First-principles data

- gaseous Ir(CO)4, name: tetracarbonyliridium: binary-encounter-Bethe (BEB) theory on G0W0 levels//ωB97X-D3(BJ) (remark: not checked against measurements) peak electron-impact total ionization cross section (TICS) 18.1 Å², electron energy at the peak of the ionisation cross section 86 eV
- gaseous W(CO)3(PH3), name: tricarbonyl(phosphine)tungsten: binary-encounter-Bethe (BEB) theory on G0W0 levels//ωB97X-D3(BJ) (remark: not checked against measurements) peak electron-impact total ionization cross section (TICS) 21.6 Å², electron energy at the peak of the ionisation cross section 74 eV
- gaseous Ru(allyl)2(CO), name: bis(allyl)(carbonyl)ruthenium: binary-encounter-Bethe (BEB) theory on G0W0 levels//ωB97X-D3(BJ) (remark: not checked against measurements) peak electron-impact total ionization cross section (TICS) 26.2 Å², electron energy at the peak of the ionisation cross section 74 eV
- gaseous TeBr2, name: tellurium dibromide: binary-encounter-Bethe (BEB) theory on G0W0 levels//ωB97X-D3(BJ) (remark: this method missed its lab check) peak electron-impact total ionization cross section (TICS) 14.2 Å²
- gaseous Rh(C2H4), name: (ethylene)rhodium: binary-encounter-Bethe (BEB) theory on G0W0 levels//ωB97X-D3(BJ) (remark: not checked against measurements) peak electron-impact total ionization cross section (TICS) 15.0 Å², electron energy at the peak of the ionisation cross section 68 eV
- gaseous AlH2(OSiH3), name: dihydrido(siloxo)aluminium: binary-encounter-Bethe (BEB) theory on G0W0 levels//ωB97X-D3(BJ) (remark: this method missed its lab check) peak electron-impact total ionization cross section (TICS) 9.47 Å²
- gaseous SiFBrI2, name: bromofluorodiiodosilane: binary-encounter-Bethe (BEB) theory on G0W0 levels//ωB97X-D3(BJ) (remark: this method missed its lab check) peak electron-impact total ionization cross section (TICS) 18.1 Å²
- gaseous MoCl5(NiPr2), name: pentachloro(diisopropylamido)molybdenum: binary-encounter-Bethe (BEB) theory on Hartree-Fock orbitals with an ωB97M-V threshold (remark: not checked against measurements; its ionization threshold is unsure; spin-contaminated) peak electron-impact total ionization cross section (TICS) 35.4 Å², electron energy at the peak of the ionisation cross section 76 eV
- gaseous TeH(hmds), name: (bis(trimethylsilyl)amido)hydridotellurium: binary-encounter-Bethe (BEB) theory on G0W0 levels//ωB97X-D3(BJ) (remark: this method missed its lab check) peak electron-impact total ionization cross section (TICS) 34.6 Å²
- gaseous RuCpMe(CO), name: carbonyl(cyclopentadienyl)(methyl)ruthenium: binary-encounter-Bethe (BEB) theory on G0W0 levels//ωB97X-D3(BJ) (remark: not checked against measurements) peak electron-impact total ionization cross section (TICS) 25.4 Å², electron energy at the peak of the ionisation cross section 74 eV
- gaseous Hf(NMe2)(OH), name: (dimethylamido)(hydroxo)hafnium: binary-encounter-Bethe (BEB) theory on G0W0 levels//ωB97X-D3(BJ) (remark: not checked against measurements) peak electron-impact total ionization cross section (TICS) 16.7 Å², electron energy at the peak of the ionisation cross section 67 eV
- gaseous Hf(vinyl)Cl3, name: trichloro(vinyl)hafnium: binary-encounter-Bethe (BEB) theory on G0W0 levels//ωB97X-D3(BJ) (remark: not checked against measurements) peak electron-impact total ionization cross section (TICS) 19.3 Å², electron energy at the peak of the ionisation cross section 70 eV
- gaseous Sb(SiMe3), name: (trimethylsilyl)antimony: binary-encounter-Bethe (BEB) theory on Hartree-Fock orbitals with an ωB97M-V threshold (remark: this method missed its lab check) peak electron-impact total ionization cross section (TICS) 17.4 Å²
- gaseous AuMe(PH3), name: methyl(phosphine)gold: binary-encounter-Bethe (BEB) theory on G0W0 levels//ωB97X-D3(BJ) (remark: not checked against measurements) peak electron-impact total ionization cross section (TICS) 15.7 Å², electron energy at the peak of the ionisation cross section 68 eV
- gaseous CI3, name: triiodomethyl radical: binary-encounter-Bethe (BEB) theory on Hartree-Fock orbitals with an ωB97M-V threshold (remark: this method missed its lab check) peak electron-impact total ionization cross section (TICS) 17.1 Å²
- gaseous AlMe(NCO), name: (isocyanato)(methyl)aluminium: binary-encounter-Bethe (BEB) theory on G0W0 levels//ωB97X-D3(BJ) (remark: this method missed its lab check) peak electron-impact total ionization cross section (TICS) 11.0 Å²
- gaseous InH2(NEt2), name: (diethylamido)dihydridoindium: binary-encounter-Bethe (BEB) theory on Hartree-Fock orbitals with an ωB97M-V threshold (remark: this method missed its lab check) peak electron-impact total ionization cross section (TICS) 17.9 Å²
- gaseous Te(tBu)2, name: bis(tert-butyl)tellurium: binary-encounter-Bethe (BEB) theory on G0W0 levels//ωB97X-D3(BJ) (remark: this method missed its lab check) peak electron-impact total ionization cross section (TICS) 30.0 Å²
- gaseous Sn(SH), name: (sulfanyl)tin: binary-encounter-Bethe (BEB) theory on G0W0 levels//ωB97X-D3(BJ) (remark: this method missed its lab check) peak electron-impact total ionization cross section (TICS) 9.69 Å²
- gaseous SiF3(NCO), name: trifluoro(isocyanato)silane: binary-encounter-Bethe (BEB) theory on Hartree-Fock orbitals with an ωB97M-V threshold (remark: this method missed its lab check) peak electron-impact total ionization cross section (TICS) 8.34 Å²
- gaseous Nb(NMe2)4, name: tetrakis(dimethylamido)niobium: binary-encounter-Bethe (BEB) theory on G0W0 levels//ωB97X-D3(BJ) (remark: not checked against measurements) peak electron-impact total ionization cross section (TICS) 42.5 Å², electron energy at the peak of the ionisation cross section 71 eV
- gaseous S(OEt)2, name: diethoxosulfur: binary-encounter-Bethe (BEB) theory on G0W0 levels//ωB97X-D3(BJ) (remark: this method missed its lab check) peak electron-impact total ionization cross section (TICS) 18.7 Å²
- gaseous SbCl3(OMe2), name: trichloro(dimethyl ether)antimony: binary-encounter-Bethe (BEB) theory on Hartree-Fock orbitals with an ωB97M-V threshold (remark: this method missed its lab check) peak electron-impact total ionization cross section (TICS) 20.0 Å²
- gaseous GeMe3F, name: fluorotrimethylgermane: binary-encounter-Bethe (BEB) theory on Hartree-Fock orbitals with an ωB97M-V threshold (remark: this method missed its lab check) peak electron-impact total ionization cross section (TICS) 12.5 Å²
- gaseous InH2(NH3), name: amminedihydridoindium: binary-encounter-Bethe (BEB) theory on G0W0 levels//ωB97X-D3(BJ) (remark: this method missed its lab check) peak electron-impact total ionization cross section (TICS) 9.28 Å²
- gaseous Rh(iPr-amd)(CO)2, name: dicarbonyl(N,N'-diisopropylacetamidinato)rhodium: binary-encounter-Bethe (BEB) theory on G0W0 levels//ωB97X-D3(BJ) (remark: not checked against measurements) peak electron-impact total ionization cross section (TICS) 40.0 Å², electron energy at the peak of the ionisation cross section 77 eV
- gaseous Mo(CO)2(CNMe), name: dicarbonyl(methyl isocyanide)molybdenum: binary-encounter-Bethe (BEB) theory on G0W0 levels//ωB97X-D3(BJ) (remark: not checked against measurements) peak electron-impact total ionization cross section (TICS) 21.4 Å², electron energy at the peak of the ionisation cross section 74 eV
- gaseous BCl2, name: boron dichloride: binary-encounter-Bethe (BEB) theory on Hartree-Fock orbitals with an ωB97M-V threshold (remark: this method missed its lab check) peak electron-impact total ionization cross section (TICS) 7.86 Å²
- gaseous IrH(CO), name: carbonylhydridoiridium: binary-encounter-Bethe (BEB) theory on G0W0 levels//ωB97X-D3(BJ) (remark: not checked against measurements) peak electron-impact total ionization cross section (TICS) 11.3 Å², electron energy at the peak of the ionisation cross section 72 eV
- gaseous MeC≡CMe, name: 2-butyne: binary-encounter-Bethe (BEB) theory on G0W0 levels//ωB97X-D3(BJ) (remark: this method missed its lab check) peak electron-impact total ionization cross section (TICS) 10.4 Å²
- gaseous GeH3Br, name: bromogermane: binary-encounter-Bethe (BEB) theory on Hartree-Fock orbitals with an ωB97M-V threshold (remark: this method missed its lab check) peak electron-impact total ionization cross section (TICS) 8.83 Å²
- gaseous ClO3F, name: fluorotrioxochlorine: binary-encounter-Bethe (BEB) theory on Hartree-Fock orbitals with an ωB97M-V threshold (remark: this method missed its lab check) peak electron-impact total ionization cross section (TICS) 6.41 Å²